Q: What does r2SCAN+rVV10 give for a loss peak (mostly the Si-O stretch of O bonded to Si and Zn) in the infrared difference spectrum (after less before, reacting groups only, field normal to the surface, 20 cm-1 line width) of the step Zn-O-H* + Hf(NMe2)4 → Zn-O-Hf(NMe2)3* + HNMe2 (earlier: ZnMe2 binds at O-H and loses Me as CH4, then H2O replaces the grafted group's Me with OH, releasing CH4) on hydroxylated (101) face of α-cristobalite SiO₂ with 4.9 OH nm⁻² present as single silanols (in-plane cell area of 1.6 nm²) (remark: such values missed their lab check in r2SCAN+rVV10; the product may have lower forms)?
A: The harmonic vibrational frequency is 1075 cm⁻¹.

Q: What does rev-vdW-DF2 give for the band of the twist of NH2 bonded to Hf and Si (mixed with the wag of NH2 bonded to Hf and Si; the higher in wavenumber of 2 such; one mode per cell) at the reacting site before the step N-HfCl(NH2)2* + NH3 → N-Hf(NH2)3* + HCl (earlier: HfCl4 binds at N-H and loses Cl as HCl, then NH3 replaces the grafted group's Cl with NH2, releasing HCl (twice)) on β-Si3N4(0001) with 6.0 NH2 and 6.0 NH per nm² (1.5 nm² cell) (remark: such values missed their lab check in r2SCAN+rVV10)?
A: The harmonic vibrational frequency is 1040 cm⁻¹.